Task: estimate the DFT (PBEsol) result for zirconium-substituted tetragonal HfO2 (P42/nmc) with a cation doping level of 50% and sequential dopant filling of adjacent cation layers parallel to (100) of the ferroelectric phase (no external stress, supercell composition Hf16Zr16O64).
Answer: shortest edge of the pseudocubic cell 5.057 Å, middle edge of the pseudocubic cell 5.057 Å and longest edge of the pseudocubic cell 5.173 Å

Q: What does DFT (PBEsol) give for the step running along the [010] direction on the (100) facet of TiN (space group Fm-3m, no. 225) (unreconstructed monatomic step, vicinal (601) surface, terrace width 12.6 Å, averaged over N atoms with coordination number 5 (cutoff 2.53 Å))?
A: The outward displacement from the bulk site (normal to the vicinal surface) is 0.04 Å and the mean change in its bond lengths from the bulk is -0.2 %.

Task: estimate the transition-state theory on HSE06-D3(BJ)//r2SCAN+rVV10 result for the reaction NH2* + aniline → NHPh* + NH3 on a-Si3N4 with 4.3 NH2/nm² and 4.3 NH/nm² (1.16 nm² supercell, gas pressure 10 Pa) (remark: r2SCAN+rVV10 missed its lab check on sticking probabilities; its edge-sharing tetrahedra may be unusually reactive; one patch of a glass that a learned potential made; the adsorbed and transition states count from slightly different forms of the surface; the slab has a lower form; with estimated vibrations).
Answer: Arrhenius activation energy of the reaction from the adsorbed state (250 °C) 1.77 eV and log10 of the rate constant of the reaction from the adsorbed state in s⁻¹ (250 °C) -5.5

Q: What does rev-vdW-DF2 give for CH2C(N)N adsorbed on Ni/Si-terminated NiSi(111) (remark: this method missed its lab check)?
A: The formation energy (against CH4(g), NH3(g) and H2(g)) is 2.12 eV.

Task: estimate the r2SCAN ΔSCF on r2SCAN+rVV10 geometries result for a C atom (in C6H7; bonded to 3 H and C) of reacted Pt(MeCp)Me3 (split into C2H6Pt (on Ru), C6H7 (on Ru) and CH3 (on Ru)) on Ru(0001) (clean surface) (adsorbed at an areal density of 0.99/nm²) (remark: its lab check passed, but had no case like this; other products may be lower).
Answer: core-level C 1s binding energy (from the Fermi level, calibrated to one measured line) 284.47 eV

Q: What does PBEsol at r2SCAN's lattice give for interstitial N next to interstitial N in wurtzite GaN (space group P63mc) (charge +2, Cs symmetry, local vibrational mode: the highest of 8 found about its light atoms, shared by the defect's N and N) (remark: the defect has a further local mode, which wasn't calculated)?
A: The harmonic wavenumber is 1387 cm-1.

Q: What does optB88-vdW//r2SCAN+rVV10 give for the reaction Ru(tmm)(CO)3 → Ru(tmm)(CO)2* + CO (Ru(tmm)(CO)3 = tricarbonyl(trimethylenemethane)ruthenium) at a full inhibitor layer of CF3COOH (bound by CF3COOH + OH* → C2O2F3* + H2O; 3.4 per nm²) on amorphous SiO2 with 4.1 OH/nm² (surface cell area 1.45 nm²) (remark: not checked against measurements; one patch of a glass that a learned potential made; the separated products may be too high; the slab has a lower form)?
A: The reaction energy (from the separated reactants to the separated products) is 1.47 eV.

Task: estimate the r2SCAN+rVV10 result for a freestanding Hf0.5Zr0.5O2 membrane with (100) faces and 10 cation layers, derived from the tetragonal P42/nmc polymorph (indices based on a 3.6 × 3.6 × 5.2 Å unit cell, layered Hf/Zr ordering, bare surfaces) (remark: not checked against measurements; it may have no barrier to the lower form; only metastable).
Answer: mean cation Bader charge in cation layer 1 (counted from the surface, mean of both faces) 2.61 e, mean cation Bader charge in cation layer 2 (counted from the surface, mean of both faces) 2.65 e, mean cation Bader charge in cation layer 3 (counted from the surface, mean of both faces) 2.68 e, mean cation Bader charge in cation layer 4 (counted from the surface, mean of both faces) 2.68 e and mean cation Bader charge in cation layer 5 (counted from the surface, mean of both faces) 2.68 e